Relaxed structures from a DFT study of the gas-phase protolysis Ir(cod)Cp + N2H4 → Ir(NH2NH)(cod) + CpH; cod: 1,5-cyclooctadiene

They can include metastable forms and fragments. Learned potentials proposed many of the starting structures.

The products' complex (13 C, 21 H, 1 Ir and 2 N atoms, singlet), relaxed in ωB97X-D3(BJ):
37
pbc="F F F"
Ir -0.071 -0.09 -0.425
C 0.595 -1.83 0.585
H 1.209 -2.475 -0.061
C 1.267 -0.67 1.116
H 2.321 -0.546 0.831
C 0.921 -0.042 2.455
H 1.43 0.933 2.502
H 1.324 -0.644 3.292
C -0.592 0.173 2.607
H -1.068 -0.681 3.111
H -0.782 1.041 3.258
C -1.258 0.414 1.252
H -1.667 1.422 1.127
C -1.905 -0.604 0.488
H -2.755 -0.296 -0.132
C -1.912 -2.072 0.889
H -2.248 -2.65 0.013
H -2.664 -2.249 1.681
C -0.522 -2.575 1.319
H -0.442 -3.652 1.105
H -0.386 -2.485 2.408
C 0.396 1.996 -0.432
H 0.28 2.474 0.543
C 1.578 2.444 -1.295
H 1.854 3.488 -1.057
C 1.04 2.347 -2.709
H 1.641 2.549 -3.6
C -0.258 1.99 -2.699
H -0.886 1.856 -3.584
C -0.732 1.751 -1.312
H -1.768 1.99 -1.051
N 1.04 -0.64 -2.06
H 1.274 0.079 -2.739
H 1.771 -1.334 -1.948
N -0.28 -1.129 -2.271
H -0.238 -2.126 -2.066
H 2.492 1.844 -1.141
